First-principles data

formula & space group & system & theory & remark & work function Φ [eV] \\
\hline
AgRh2Zr2 & P4/mbm, No. 127 & (100) face, film thickness 7.5 Å & SCAN+rVV10 & - & 3.8 \\
HfNbS6Sn & P312, No. 149 & two-dimensional structure, layer count 2 & rev-vdW-DF2 & - & 6.0 \\
Hf5Ru4In & P4/mmm & (110) surface, 9.0 Å film & r2SCAN & - & 4.4 \\
AlCr4 & - & (110) thin film, parent-cubic {310} orientation, thickness of about 9 Å, with replacement of the outermost chromium by manganese & r2SCAN & doubtful & 4.3 \\